Calculated properties

CuCdAlTe3 (Cm) by r2SCAN meta-GGA → clamped-ion permittivity ε∞ computed with the r2SCAN functional 8.42
CsB₃C₂N₂ (0001) surface (P6̄) by r2SCAN meta-GGA → workfunction 1.8 eV
magnesium titanium oxide Mg₂Ti₇O₁₅ (P2₁/m) by r2SCAN meta-GGA → calculated density 3.77 g/cm³, E_hull (compound itself excluded from the hull) -1 meV atom⁻¹, atomization energy per atom 6.55 eV per atom, DOS(EF) 0.17 per eV per atom
Ni-In compound Ni₃In₄ (C2/m) by r2SCAN meta-GGA → net magnetization 0.0 Bohr magnetons per atom
NaSn2Sb2 (R-3m) by r2SCAN+rVV10 → calculated density 5.54 g/cm³, E_hull (compound itself excluded from the hull) 6 meV atom⁻¹, atomization energy per atom 2.93 eV per atom, DOS(EF) 0.45 per eV per atom
Cu4Ir8Te15 (P3m1) by r2SCAN+rVV10 → net magnetization 0.0 Bohr magnetons per atom
cobalt silicide Co₃Si (P6₃/mmc) by r2SCAN, from the Fermi surface → average plasma frequency ωp 4.75 eV
Li3NbS4 (P-43m) by HSE06 hybrid DFT → calculated bandgap 3.8 eV
magnesium platinum silicide MgPtSi (Pnma), (101) surface plane by r2SCAN meta-GGA → surface energy per unit area 1.2 J m⁻²
schafarzikite (FeSb₂O₄), ion: Cu, by: interstitial, directions: 1 by a search for hops corrected in HSE06 (with a learned potential, which alone relaxed some or all structures) (remark: here with no correction for the supercell's size) → HSE06 diffusion barrier for interstitial copper along the most favourable path 0.25 eV
Sc3AlO6 (R-3) by HSE06 hybrid DFT → calculated bandgap 6.3 eV
SrCa₂PSI (P3m1), Sr-site Rb (Rb_Sr) by the study of a defect (r2SCAN, against HSE06's band edges) → E_f(defect) at EF = (EV + EC)/2 for the most favorable chemical potentials 0.75 eV